DFT results

The reaction N-H* + Hf(NMe2)4 → N-Hf(NMe2)3* + HNMe2 (first ligand exchange) on θ-TaN(0001) terminated by a full layer of NH at the sites of the next N layer (A = 0.89 nm² per surface cell) was studied in r2SCAN+rVV10 (remark: its electronic state is in doubt), where its d(Hf-N) of the new bond, product equals 2.21 angstrom.